Crystal & Space group & Functional & B$_{0}$ [GPa] \\
\hline
Li$_{12}$As$_{2}$BiP & Imm2 & SevenNet-0 (machine-learned potential) & 37 \\
Nb7Rh6 & R-3m & GGA-PBEsol & 242 \\
Ga$_{2}$Ti$_{3}$N & P4$_{1}$32 & GGA-PBEsol & 172 \\
MoW$_{5}$Ta$_{6}$ & Immm & PET-OMAD-S (machine-learned potential) & 230 \\
VZrSe$_{4}$ & P2/m & rVV10 & 39 \\
La6Al7 & R-3m & GGA-PBEsol & 59 \\
Ag2Al2STe3 & C2 & PET-OMAD-S (machine-learned potential) & 49 \\
Pd4AgAu2 & C2/c & PET-OMAD-S (machine-learned potential) & 169 \\
Ga$_{6}$RhSr$_{2}$ & P$\bar{3}$m1 & GGA-PBEsol & 63 \\
Y2Ge2O7 & C2/m & r²SCAN & 133 \\
Hf3ZrZn2In5 & Pm & GGA-PBEsol & 103 \\
CdHgZn2Te3Se & Pm & PET-MAD-S 1.6 (machine-learned potential) & 44 \\